Simulation summary

hafnium silicide (Hf3Si) [Pm-3m]
functional: HSE06 hybrid DFT
calculated band-gap energy: 0.00 eV

In2Ga6Se7S [P3m1], Cl substituting for Se (site 3 of 7), 1 in 21
functional: DFT-LDA
remark: doubtful
net μ_spin per cell: 0.005 μB
maximum site-projected spin moment: 0.000 μB

PdGeSe3 [C2/m]
functional: HSE06 hybrid DFT
onset energy of strong light absorption (abs. coeff. 10/μm): 2.363 eV
reflectance (589 nm): 33.12 %
refractive index at a wavelength of 589 nm: 3.704
589 nm extinction coefficient: 0.150
refractive index at a wavelength of 193 nm: 2.199
193 nm extinction coefficient: 1.720

YZr2Ga [Cmcm], (110) surface, 12.5 Å film
functional: r2SCAN+SOC
average DOS within approximately ±0.2 eV of the Fermi level: 1.019 states/eV per atom

La8Sb2Se5S [Cm], far configuration
functional: r2SCAN meta-GGA
shortest S–S distance: 6.159 angstrom

Sc2RhGa3 [P63/mmc], (10-10) surface, 9.1 Å film
functional: PET-OMat-S (machine-learned potential)
surface energy γ: 1.05 J/m2

NiTeO4(110) slab [Imma], d_slab = 8.5 Å
functional: DFT (PBEsol)
remark: not the ground state; doubtful: the cell isn't fully relaxed
calculated band-gap energy: 0.36 eV

intermetallic RhAu8 [I4/mmm]
functional: PET-OMat-S (machine-learned potential)
ΔH_f: 0.04 eV/atom

Cu4Ag2PdIn3Sn2 [Pm]
functional: HSE06 hybrid DFT
remark: doubtful: it includes the strain energy of another functional's geometry
mixing enthalpy with respect to R3m Cu4Ag3In3Sn2 and R3m Cu4Pd3In3Sn2: -1.122 meV/atom

Mg2SiO4 (dimagnesium silicate) [Cmc21], Zr-on-Mg substitution (Zr_{Mg}) (4-fold site), 1 of 12 replaced
functional: HSEsol
calculated largest energy gap near the Fermi level: 5.328 eV
calculated gap between the highest occupied and lowest unoccupied levels: 0.801 eV
net μ_spin per cell: 2 μB
maximum site-projected spin moment: 0.905 μB
experiment: undoped Mg2SiO4 (forsterite, Pnma): band gap 7.8 eV

BeCd3S4 [I-42m], (100) surface, 5.6 Å film
functional: DFT-LDA
remark: doubtful: it includes the strain energy of another functional's geometry
surface energy γ: 1.35 J/m2

YbAl3 (ytterbium trialuminide) [Pm-3m]
functional: r2SCAN meta-GGA
average volume per atom: 18.5 Å^3/atom

CaZr4Zn5 [P4/mmm], (101) surface, 9.9 Å film
functional: r2SCAN meta-GGA
mean distance to the closest neighbouring atom: 2.841 angstrom
slab thickness d between the centres of the outermost atoms: 9.191 angstrom
closest atom–atom distance: 2.741 angstrom

CuAgB2Se4 [I-4]
functional: MACE-MPA-0 (machine-learned potential)
Debye temperature derived from elastic moduli: 265.3 K

intermetallic Mg6ZnIn2(10-10) slab [P-62m], d_slab = 14.0 Å
functional: mBEEF
remark: doubtful: it includes the strain energy of another functional's geometry
surface energy γ: 0.68 J/m2

1T-platinum(IV) selenide
functional: vdW-DF-cx
average DOS within approximately ±0.4 eV of the Fermi level: 0.272 states/eV per atom